- MgO (Fm-3m), Pb on Mg's site, charge 0, atom: Pb with 6 O at 2.33 to 2.34 Å, part of the defect: PBEsol ΔSCF on r2SCAN geometries (remark: such values missed their lab check, which had only other elements; the frozen core may make Pb's shifts too large) core-level Pb 4f binding-energy shift (relative to Pb on Mg's site at charge +2) -2.40 eV